With r2SCAN ΔSCF, we obtain for a nearest-neighbor Ti$_{Hf}$–C$_{O}$ pair in monoclinic hafnia (space group P2$_1$/c) (charge -2, on the O site with 4 Hf at 2.14 to 2.25 Å, atom: Ti with 1 C at 1.91 Å and 6 O at 2.00 to 2.44 Å, part of the defect) (remark: such values missed their lab check, which had only other elements) a Ti 2p core-level binding energy shift relative to substitutional Ti on the Hf site in charge state 0 of -2.41 eV, an initial-state contribution to the Ti 2p core-level shift relative to substitutional Ti on the Hf site in charge state 0 of -2.17 eV and a Ti 2p XPS shift due to final-state effects (referenced to titanium substituting for hafnium in the 0 charge state) of -0.24 eV.
Calculations on a nearest-neighbor Ti$_{Si}$–O$_{C}$ pair in 4H-silicon carbide (4H polytype, charge 0, on the C site with 4 Si at 1.88 to 1.90 Å and the Si site with 4 C at 1.88 to 1.89 Å, atom: Ti with 3 C at 2.00 to 2.24 Å and 1 O at 2.10 Å, part of the defect) with PBEsol ΔSCF on r2SCAN geometries (remark: such values missed their lab check, which had only other elements; the ground state's spin is unsure) yield a Ti 2p core-level binding energy shift relative to substitutional Ti on the Si site in charge state 0 of -0.33 eV.